{"formula": "Cu2 Hg1 O4", "sg": "I4_1/amd", "xc": "HSE06 hybrid DFT", "calculated band gap Eg [eV]": 2.1}
{"formula": "La1 Pd1 Se3 Y1", "sg": "P2_1/m", "xc": "r2SCAN shifted to the HSE06 gap", "zero-frequency electronic refractive index": 3.09, "high-frequency relative permittivity": 9.57, "refractive index n (λ = 589 nm)": 3.44, "zero-frequency electronic birefringence Δn(0)": 0.051, "birefringence Δn at 589 nm": 0.487, "direct absorption edge (α = 1 μm⁻¹) [eV]": 0.88}
{"formula": "As1 Co1 Hf1", "sg": "Pnma", "xc": "r2SCAN meta-GGA", "density of states at the Fermi level [per eV per atom]": 0.10}
{"formula": "Ag3 Sn1 Sr2 Zn4", "sg": "P-4m2", "xc": "r2SCAN meta-GGA", "maximum ρλ over the transport axes [×10⁻¹⁶ Ω m²]": 48.2}
{"formula": "Fe2 La3 Si4", "sg": "C2/m", "xc": "r2SCAN meta-GGA", "relative change in magnetic moment per unit volumetric strain, (dM/M)/(dV/V)": 1.18, "bulk modulus B [GPa]": 76.3}
{"formula": "As1 Ba2 Ca1 O6", "sg": "Fm-3m", "xc": "r2SCAN meta-GGA", "optical reflectivity R at 450 nm [%]": 8, "optical reflectivity R at 550 nm [%]": 7, "optical reflectivity R at 633 nm [%]": 5, "optical reflectivity R at 650 nm [%]": 5}
{"formula": "Au1 Zn5 Zr4", "sg": "C2/m", "xc": "r2SCAN meta-GGA", "average QTAIM charge of Zr [e]": 1.23, "average QTAIM charge of Au [e]": -1.26, "average QTAIM charge of Zn [e]": -0.74}
{"formula": "(NH4)2Mg3(SO4)3(OH)2·2H2O", "sg": "Cmc2_1", "xc": "r2SCAN+rVV10", "CBM effective mass [m₀]": 0.52}